Calculated properties

Crystal & Space group & System & Theory & Remark & Result \\
\hline
(0001) Pd3In surface & P6_3/mmc & 6.8 Å thick film & DFT-LDA & doubtful: it includes the strain energy of another functional's geometry & surface energy γ 1.68 J m-2 \\
SnSi2 & P2/m & arsenic-for-silicon substitution (As(Si)) (site 2 of 4), site fraction 1/16 & DFT-LDA & doubtful & total magnetization of the cell 0.001 μ_B; max. atomic spin moment ms 0.000 μ_B \\
Ti6Pb2O & P-3m1 & manganese-for-lead substitution (Mn(Pb)), site fraction 1/6 & BLYP & doubtful: it includes the strain energy of another functional's geometry & substitution energy 0.25 eV \\
(110) Sr2PtH6 surface & Cmce & 10.2 Å thick film & TASK & - & theoretical electronic band gap 2.91 eV \\
In7As5Sb2 & I-4m2 & neutral missing indium atom (V(In)) (site 4 of 4), 28-atom supercell, elemental reference states & DFT-LDA & doubtful: it includes the strain energy of another functional's geometry & formation energy 3.70 eV \\
CsRbLi2Cd2Te4 & C222 & - & PBEsol+D3 & - & K0 23 GPa \\
TiNb3C2P2 & P3m1 & - & MACE-MPA-0 (machine-learned potential) & - & c44 164.7 GPa; νH 0.263; aggregate compressional wave velocity VP 7.953 km s⁻¹; isotropic aggregate VS 4.508 km s⁻¹; Debye characteristic temperature from elastic data 628.3 K \\
W4MoO12 & I4/mmm & - & r2SCAN+D3(BJ) & - & density of states N(E) averaged over approximately EF ± 0.4 eV 0.326 states/eV per atom; spin polarisation of the electronic states near the Fermi level 6.42 %; max. atomic spin moment ms 1.331 μ_B \\
ordered Ta0.75Nb0.25W & Pmmm & neutral niobium antisite on the tantalum site (Nb(Ta)) (site 1 of 2), 32-atom supercell, elemental reference states & HSE06 hybrid DFT & doubtful: it includes the strain energy of another functional's geometry & formation energy 0.12 eV \\
A-site-ordered perovskite CaMn3V4O12 & - & chromium-for-vanadium substitution (Cr(V)), site fraction 1/8 & r2SCAN meta-GGA & - & a 7.373 Å; average distance from the impurity site to the 6 nearest atoms 1.976 Å; lattice volume change on a per-atom basis -0.021 % \\
(010) Zr2TiIr2In3 surface & Amm2 & 19.3 Å thick film & MS-B86bl & - & theoretical electronic band gap 0.00 eV \\
ordered HfS1.6Se0.4 & - & neutral missing selenium atom (V(Se)) in a sheet, 30-atom simulation cell & r2SCAN meta-GGA & - & thickness excluding van der Waals radii 3.246 Å; mean outward NN displacement Δr around the defect 0.364 Å; largest atomic shift in the host crystal 0.369 Å \\
(001) MgFeF4 surface & C2/c & 3.6 Å thick film & r2SCAN+rVV10 & - & EA 4.03 eV \\
Cu2ZrSSeTe & P-1 & neutral copper antisite on the sulfur site (Cu(S)), 24-atom simulation cell & r2SCAN+rVV10 & - & total magnetization of the cell 1 μ_B; max. atomic spin moment ms 0.178 μ_B \\
ordered Mg0.5Cd0.5Se & I-42d & - & PBEsol+D3(BJ) & - & conduction-band effective mass 0.14 m₀ \\
(001) Ca4PdIn surface & C2/c & 11.2 Å thick film & r2SCAN+rVV10 & - & density of states N(E) averaged over approximately EF ± 0.2 eV 0.556 states/eV per atom \\
ZrTi2VN4 & R-3m & carbon-for-nitrogen substitution (C(N)) (next to 3 Ti and 3 Zr), site fraction 1/16 & DFT (PBEsol) & - & density of states N(E) averaged over approximately EF ± 0.4 eV 0.439 states/eV per atom \\
(11-20) SrRhF6 surface & R-3m & 7.2 Å thick film & r2SCAN meta-GGA & - & average nearest-neighbor distance ⟨dNN⟩ 1.994 Å; slab thickness between the outermost nuclei 6.317 Å; closest atom–atom distance 1.873 Å \\
(10-10) CdSnS2 surface & P6_3mc & 14.1 Å thick film & HSE06 hybrid DFT & doubtful: the cells may differ in a second way, such as a distortion that only some of them made, so their differences needn't come from the stated change & surface energy γ 0.08 J m-2 \\
Mg4La2NiAu & Amm2 & neutral missing magnesium atom (V(Mg)) (next to 1 Au, 5 La, 4 Mg and 2 Ni), 32-atom simulation cell & r2SCAN meta-GGA & - & density of states N(E) averaged over approximately EF ± 0.4 eV 0.630 states/eV per atom \\
ordered Pt3Ge1.5Si0.5 & C2/m & neutral platinum antisite on the germanium site (Pt(Ge)) (8-fold site), 30-atom supercell, elemental reference states & BEEF-vdW & doubtful: it includes the strain energy of another functional's geometry & formation energy 0.46 eV \\
(100) ordered InGaS2.5Se0.5 surface & C2 & 13.9 Å thick film & DFT (PBEsol) & doubtful: the cells may differ in a second way, such as a distortion that only some of them made, so their differences needn't come from the stated change & surface energy γ 0.29 J m-2 \\
CaZn & P6_3/mmc & magnesium-for-calcium substitution (Mg(Ca)), 25% Mg substitution & HSE06 hybrid DFT & - & density of states N(E) averaged over approximately EF ± 0.4 eV 0.523 states/eV per atom \\
Sb4Te3 & R-3m & - & HSE06 hybrid DFT & - & theoretical energy gap between occupied and unoccupied states 0.090 eV \\